Calculated properties

* Ru2Al3 (I4/mmm), Cr migration by the vacancy mechanism, on Ru's site, paired with a vacancy of Ru: r²SCAN Bader charge on Cr at the saddle point 0.04 e, m_Cr at the TS 3.06 Bohr magnetons, relaxation volume ΔV_rel at the transition state 6.6 Å^3, minimum Cr-Al distance at the transition state 2.63 Å, minimum Cr-Ru distance at the transition state 2.92 Å
* TaN (#189), vacancy-mediated migration of Cr, Ta-site substitutional–vacancy pair, vacancy also on the Ta site: r²SCAN Bader charge on Cr at the saddle point 1.32 e, m_Cr at the TS 2.76 Bohr magnetons, relaxation volume ΔV_rel at the transition state -0.9 Å^3, minimum Cr-N distance at the transition state 1.98 Å